Computed values

When ordered Hf0.5Zr0.5Cl4 in P-1 ((2,2) superlattice) is calculated with r2SCAN+D3(BJ) (remark: doubtful), the hole conductivity effective mass (directional harmonic mean) is 1.889 m0.
When HfZnCd in Pma2 ((2,2) superlattice) is calculated with GGA-PBEsol, the mean atomic volume is 18.0 Å³ per atom.
When a free-standing 2D crystal of HfSTe (bilayer, 180° twist, S on top of Te) is calculated with optB86b-vdW (remark: doubtful), the work function φ is 4.82 eV.
When In3PAsSb in Imm2 is calculated with GGA-PBEsol, the computed band-gap energy is 0.00 eV.
When PtPdSi2 in Pmc21 is calculated with GGA-PBE, the lattice parameter a is 3.554 angstrom, the b is 6.093 angstrom, the lattice constant c is 5.642 angstrom, the mass density is 9.725 g/cm³, the average nearest-neighbor distance is 2.451 angstrom and the avg. distance from Si to its 8 NNs is 2.616 angstrom.
When NaAsSe2 in Cm is calculated with MS2, the average electron effective mass is 0.13 m0.
When Cd2STe in P3m1 is calculated with GGA-PBEsol, the mass density is 5.447 g/cm³, the average nearest-neighbor distance is 2.600 angstrom, the lattice parameter a is 4.351 angstrom, the lattice constant c is 7.147 angstrom and the avg. distance from Te to its 4 NNs is 2.771 angstrom.
We ran PBE+D3(BJ) on ZrBr4 in P2/c (remark: doubtful) and found that its hole conductivity effective mass (directional harmonic mean) is 1.172 m0.